Computed values

[optB86b-vdW] TlOH (space group R3m): computed band gap Eg = 1.68 eV
[r2SCANh] AuScS₂ (space group Pnma): computed band gap Eg = 2.32 eV
[r2SCAN] Ba₂Pd₂Au (space group Cmcm): computed band gap Eg = 0.00 eV
[HSE06] Ti₂Ta₂Ga₅Sb₃ (space group P2): computed band gap Eg = 0.00 eV